Calculated properties

Calculations on 4H-SiC:Mg (P63mc, [Mg] = 1.3×10²¹ cm⁻³, 2.78% of C sites) (periodic array of neutral dopants, site beside 4 Si (quasi-cubic), at the undoped r2SCAN lattice, site symmetry 1, no spin-orbit coupling) with LAK on r2SCAN geometries (remark: not checked against measurements; another form is close in energy, and other methods may prefer it) yield a computed mean energy of the third-lowest impurity band in the gap (above the valence band edge) of 3.07 eV, a computed bottom of the third-lowest impurity band in the gap (above the valence band edge) of 2.82 eV, a computed top of the third-lowest impurity band in the gap (above the valence band edge) of 3.35 eV, a filling of the third-lowest impurity band in the gap of 0.0 %, a share on Mg of the third-lowest impurity band in the gap of 6.0 % and a share on Mg's neighbors of the third-lowest impurity band in the gap of 43 %.